At the GGA-PBEsol level, the point defect Sb_Mg in trigonal Zn2MgO3 (P-3m1) (biaxial ε_∥ = +3% in (0001) ({111} in cubic indices), 1/4 substitution) shows an energy of substitution of 6.41 eV.

According to GGA-PBE, the point defect Bi_Te in orthorhombic ZnHgSeTe (Pmm2) (substitution level 1/8) has an energy of substitution of 1.44 eV.

At the r2SCAN meta-GGA level, the point defect Fe_Al (site 5 of 5) in trigonal ordered W0.5Mo0.5Al5 (P312) (substitution level 1/40) (remark: doubtful: it includes the strain energy of another functional's geometry) shows an energy of substitution of 0.72 eV.

According to MACE-MPA-0 (machine-learned potential), the point defect Si_N (next to 4 In and 2 Y) in cubic In3YN4 (Pm-3m) (substitution level 1/16) has an energy of substitution of 3.33 eV.

According to r2SCAN+rVV10, the point defect Ge_Al (site 3 of 4) in trigonal Al4TeSeS2 (P3m1) (substitution level 1/16) has an energy of substitution of 1.31 eV.

According to PET-OMat-S (machine-learned potential), the point defect La_Sr in cubic Nb2SrBaO6 (Fm-3m) (substitution level 1/4) has an energy of substitution of 0.29 eV.

At the rev-vdW-DF2 level, Nb substituting for W (next to 6 Te) in WSeTe (P-6m2) (under -0.5% of biaxial strain in the (0001) plane, 1 in 8) (remark: doubtful) shows an energy of substitution of -0.92 eV.

At the PET-OMAD-S (machine-learned potential) level, the point defect Sc_Hf in rhombohedral HfCaAs2 (R-3m) (biaxial ε_∥ = -0.5% in (0001) ({111} in cubic indices), 1/7 substitution) shows an energy of substitution of -0.22 eV.